DFT results

Compound & Case & Functional & Remark & Result \\
\hline
methylated a-SiO$_2$ (SiOCH model) with 2.8 Si-CH$_3$ and 1.4 OH per nm² & (1,3-cyclohexadiene)(methylcyclopentadienyl)iridium adsorbed on a full inhibitor layer of (dimethylamino)trimethylsilane (bound by SiMe3(NMe2) + H* → SiC3H9* + C2H7N; 0.7 per nm²), cell footprint 1.45 nm² & transition-state theory on ωB97M-V//r2SCAN+rVV10 & not checked against measurements; one patch of a glass that a learned potential made; the slab may have a lower form; with estimated vibrations & activation energy for molecular desorption from the Arrhenius equation at 250 °C 0.64 eV; decadic logarithm of the molecular desorption rate constant in s⁻¹ at 150 °C 10.6; decadic logarithm of the molecular desorption rate constant in s⁻¹ at 250 °C 12.1; decadic logarithm of the molecular desorption rate constant in s⁻¹ at 350 °C 13.0 \\
bare TiN(100) & reaction C2H5* + H2 → C2H6 + H* at a full inhibitor layer of iodoethane (bound by EtI → C2H5* + I*; 1.7 per nm²), 1.78 nm² cell, gas at 10 Pa & transition-state theory on r2SCAN+rVV10 & this method missed its lab check on layers' densities and losses; the loss may only thin the layer & log10(r$_{net}$ / s⁻¹) per site at 150 °C, competing reactions neglected -3.2; log10(r$_{net}$ / s⁻¹) per site at 250 °C, competing reactions neglected -2.2; log10(r$_{net}$ / s⁻¹) per site at 350 °C, competing reactions neglected -1.5; log10(r$_{net}$ / s⁻¹) per site at 450 °C, competing reactions neglected -1.0 \\
amorphous HfO$_2$ with 6.7 OH per nm², functionalized through O-H* + Ru(cymene)(chd) → O-Ru(cymene)(chd·H)*, chd = cyclohexadiene & H2 adsorbed, cell footprint 1.19 nm² & transition-state theory on optB88-vdW//r2SCAN+rVV10 & not checked against measurements; one patch of a glass that a learned potential made & decadic logarithm of the molecular desorption rate constant in s⁻¹ at 150 °C 12.8; decadic logarithm of the molecular desorption rate constant in s⁻¹ at 250 °C 12.9; decadic logarithm of the molecular desorption rate constant in s⁻¹ at 350 °C 13.0; decadic logarithm of the molecular desorption rate constant in s⁻¹ at 450 °C 13.0 \\
bare W(110) & (tert-butylimido)tris(dimethylamido)tantalum adsorbed on a full inhibitor layer of aniline (bound by aniline → C6H6N* + ½ H2; 2.7 per nm²), less one molecule per cell,, 1.48 nm² cell & r2SCAN+rVV10 & its electronic state is in doubt & closest H···W contact, H of the molecule to W of the surface 2.41 Å; vertical position of the precursor's Ta atom relative to the topmost non-hydrogen atom of the unperturbed layer, positive above 3.3 Å; Bader net charge of the adsorbate -0.04 e \\
bare Cu(100) surface & HfCl4 adsorbed on a full inhibitor layer of butanethiol (bound by BuSH → C4H9S* + ½ H2; 5.9 per nm²), less one molecule per cell,, cell footprint 1.01 nm², gas pressure set to 10 Pa & transition-state theory on rev-vdW-DF2//r2SCAN+rVV10 & not checked against measurements; the adsorbed precursor has a lower state, perhaps behind a barrier; the reference layer relaxed to a lower form; with estimated vibrations & lg θ$_{eq}$ for molecular adsorption at 250 °C, with no reactions considered -9.7 \\
bare Ru(0001) surface & reaction Co(CO)3(NO) → Co(CO)3(NO)* (between the inhibitors) at a full inhibitor layer of (dimethylamino)trimethylsilane (bound by SiMe3(NMe2) → SiC5H14N* + ½ H2; 1.9 per nm²), cell footprint 1.57 nm², gas pressure set to 10 Pa & transition-state theory on rev-vdW-DF2//r2SCAN+rVV10 & not checked against measurements; from a constrained structure, not a true saddle; the inhibitors move aside, over an unknown barrier; the top may be a constrained point on the way into the layer; with estimated vibrations & log10(k/s⁻¹) from the adsorbed state at 250 °C 3.0 \\